DFT results

[PET-OMat-S (machine-learned potential)] In2CuAu3 (space group No. 156) (remark: without LO-TO splitting): highest-frequency Γ mode without LO–TO splitting = 187 cm-1
[r2SCAN+D4] SeO2 (space group No. 26), biaxially strained by -1.5% in the (100) plane: E_onset (α = 10 μm⁻¹) = 4.593 eV, optical reflectance for 589 nm light = 12.62 %, n(589 nm) = 2.102, extinction coefficient k at 589 nm = 0.000, n(193 nm) = 2.221, extinction coefficient k at 193 nm = 1.240; vs measured: unstrained SeO2 (P42/mbc): refractive index 1.76 (at 589 nm)
[HSE06+D3(BJ)] Y2CAt2 (space group P-3m1): computed lowest direct bandgap = 1.597 eV
[LDA] CuCo4Zr (space group No. 216), magnetic configuration: parallel: volume per atom = 11.7 A^3/atom
[rev-vdW-DF2] AuCl3 (space group No. 14), uniaxial strain ∥ [100]: -0.5%: computed lowest direct bandgap = 1.108 eV
[DSH] Zn2Cd3MgTe6 (space group No. 156): computed lowest direct bandgap = 2.099 eV
[revM11] ZnPb5Se3Te3 (space group No. 156): computed lowest direct bandgap = 4.582 eV
[PBEsol] ordered Mg0.4Hg0.4Zn0.2S (space group No. 160): effective mass of electrons = 0.10 m₀
[LDA] Zr2Cu2GeSiSb2 (space group P-4m2): near-Fermi-level density of states (DOS, window half-width ≈ 0.2 eV) = 0.224 states/eV per atom
[r2SCAN] NiCaF6 (space group No. 148): volume per atom = 12.7 A^3/atom
[DD-RSH-CAM] Ni2PbCl6 (space group No. 162): largest local spin magnetic moment μ_spin = 1.801 μB
[PET-OMat-S (machine-learned potential)] V2NbP (space group No. 63): wavenumber of the lowest-lying optical phonon at the Brillouin zone centre (negative if imaginary) = 104.1 cm-1
[MACE-MPA-0 (machine-learned potential)] SnZnSSe (space group P2/m): volume per atom = 22.1 A^3/atom
[PBEsol] AlH3 (space group No. 167): hole conductivity effective mass (directional harmonic mean) = 0.989 m₀
[LDA] AlCoNbLi (space group No. 215) (remark: doubtful: it includes the strain energy of another functional's geometry): enthalpy of formation = -0.20 eV/atom
[r2SCAN] Pt3PdZr6Ta6 (space group No. 146): volume per atom = 18.6 A^3/atom
[PBEsol] Pb2CdSn2S5 (space group R3m): enthalpy of formation = -0.50 eV/atom
[HSE06+D3(BJ)] C14H8S6 (space group No. 14), at 4 GPa (remark: doubtful: the cell isn't fully relaxed; without LO-TO splitting): highest-frequency Γ mode without LO–TO splitting = 3342 cm-1
[HSE06] Ag2Ba2S2Se (space group No. 12): computed lowest direct bandgap = 2.098 eV
[r2SCAN] ordered Cd0.4Hg0.6S0.4Te0.6 (space group No. 8): computed energy band gap = 0.00 eV
[SCAN] Sn2Ge2SSe3 (space group I4/mmm), at 3 GPa: computed energy band gap = 0.00 eV
[PBEsol] Sb2SO6 (space group No. 68), keeping the Sb2SeO6 lattice: median optical transition energy E_med = 5.609 eV
[optB88-vdW+SOC] VZrS3Se (space group No. 6): magnetic moment per atom = 0.17 μ_B/atom
[rVV10] CdAt2 (space group R-3m) (remark: without LO-TO splitting): highest-frequency Γ mode without LO–TO splitting = 125 cm-1